* monoclinic C8H14O4 (P2_1/c): r2SCAN+SOC VB spin splitting 0.00 meV, valence-band spin-splitting strength α_v 0.00 eV Å, conduction band spin-splitting energy 0.00 meV, k-linear conduction-band spin-splitting coefficient 0.00 eV Å
* CuPO4 (P21/c): r2SCAN+SOC VB spin splitting 0.00 meV, valence-band spin-splitting strength α_v 0.00 eV Å, conduction band spin-splitting energy 0.00 meV, k-linear conduction-band spin-splitting coefficient 0.00 eV Å